First-principles data

At the PBEsol level, ordered Rb0.5Cs0.5ScSe2 (No. 187) shows a lowest optical phonon at the zone centre (negative if imaginary) of 41.82 cm⁻¹, a mean electronic relative permittivity of 6.841, a long-wavelength refractive index (mean over directions) of 2.616 and a birefringence (extraordinary less ordinary index) of -0.377.
According to r2SCAN, MgPdO3 (No. 182) has a density of 5.324 g/cm³, a mean distance to the nearest neighbour of 2.038 Å, a lattice constant a of 5.015 Å, a lattice constant c of 5.117 Å and a mean distance from the Mg site to its 6 nearest neighbours of 2.158 Å.
According to B1WC, BeS (No. 164) (lattice parameters set to BeSe values) has a calculated band gap of 4.6 eV. When unstrained BeS (F-43m) is measured, the band gap is 5.5 eV.
At the RS-DDH level, MoN2 (No. 194) (under uniaxial strain of +1.6% in the [1-100] direction) shows a calculated smallest direct gap of 1.416 eV.
At the GFN1-xTB (tight binding) level, B4N3P (No. 8) shows a shear modulus (Hill average) of 242.5 GPa, a Young's modulus (Hill average) of 570.1 GPa, a Poisson's ratio (Hill average) of 0.175, a Vickers hardness (empirical estimate) of 36.62 GPa, a longitudinal speed of sound in a polycrystal of 13.72 km/s and a transverse speed of sound in a polycrystal of 8.605 km/s.
According to r2SCAN, Ag3PS4 (No. 31) ((100) in-plane biaxial strain of +0.5%) has a longest distance from S to its first shell of neighbours of 2.072 Å and a strain normal to the (100) plane of -0.546 %.
At the mBEEF level, Mg2Cd3HgTe6 (No. 156) shows a mean electron mass of 0.09 electron masses.
At the PBEsol+DMFT level, TaW2MoN4 (Amm2) shows a largest lasting moment of a d shell in the paramagnet of 0.093 μB, a largest instantaneous moment of a d shell of 1.701 μB and a mass enhancement of the quasiparticles of 1.047.